DFT results

Compound & Space group & Case & Functional & Remark & Result \\
\hline
Ti3 W4 & - & (0001)-cut slab, parent-cubic {111} orientation, with a thickness of about 13 Å & r²SCAN & - & average DOS within approximately ±0.2 eV of the Fermi level 0.795 states/eV per atom \\
Sc2SbSe & P-6m2 & Bi substituting for Sb, 1 in 12 & r²SCAN & - & substitutional energy 0.69 eV \\
Al2 B2 Fe2 Pd1 & Cmmm & (100) slab, d_slab = 4.3 Å & HSE & - & net spin moment 0.73 Bohr magnetons per atom \\
Mo5 Nb4 W1 & P4/mmm & (110) slab, d_slab = 6.8 Å & r2SCAN+SOC & - & electron work function 4.62 eV \\
Au2 Ca1 Pd3 & P6/mmm & Pt-on-Pd substitution (PtPd), with 16.7% platinum & mBEEF & - & average DOS within approximately ±0.4 eV of the Fermi level 0.540 states/eV per atom \\
Be2 Hg1 Te4 Zn1 & P3m1 & Sb-on-Te substitution (SbTe) (next to 1 Be and 3 Zn), site fraction 1/16 & r2SCAN+D3(BJ)-ATM+SOC & doubtful: it includes the strain energy of another functional's geometry & substitutional energy 1.24 eV \\
Co1 Ge1 V1 & Pnma & (100) slab, d_slab = 14.9 Å & r²SCAN & - & electron work function 4.00 eV \\
Ag1 Cu9 & C2/m & - & HISS & - & average DOS within approximately ±0.2 eV of the Fermi level 0.210 states/eV per atom \\
Ag1 Ca3 S8 Y3 & R-3m & neutral S monovacancy (VS) (6-fold site), 30 atoms per supercell & HSE & - & average outward relaxation of the first-neighbor shell around the defect -0.030 Å; greatest distance moved by any host atom 0.038 Å \\
Ni2FeTaO6 & R3 & N substituting for O (site 1 of 2), 1 in 24 & r²SCAN & - & net μ_spin per cell 19 Bohr magnetons; largest atomic spin magnetic moment 3.955 Bohr magnetons \\
Al2 Fe1 Zr6 & P-62m & neutral Al on the Zr site (AlZr) (14-fold site), 27 atoms per supercell & HSE & - & average DOS within approximately ±0.4 eV of the Fermi level 0.727 states/eV per atom \\
As5 La6 P1 & C2/m & - & HSE & doubtful: the gap is so narrow that the bands may be crossed or inverted & theoretical smallest valence-to-conduction band gap at the same k-point 0.512 eV \\
Ga1 In5 S3 Se3 & Cm & - & rVV10 & - & volume per atom 28.2 Å³/atom \\
In3 N8 Sc5 & Pmmm & neutral In monovacancy (VIn) (site 3 of 3), 32 atoms per supercell & GGA-PBEsol & doubtful: the moment doesn't fit the electron count, so bands are partly filled on this k-mesh & net μ_spin per cell 1.918 Bohr magnetons; largest atomic spin magnetic moment 0.190 Bohr magnetons \\
Cr2 Mo1 N4 W1 & P3m1 & - & PET-OMAD-S (machine-learned potential) & - & B0 340 GPa \\
As2 Ga4 N1 Sb1 & I-4 & Se-on-Sb substitution (SeSb), site fraction 1/4 & LAK & - & theoretical width of the largest electronic gap close to EF 0.305 eV; theoretical electronic gap between occupied and empty levels 0.000 eV \\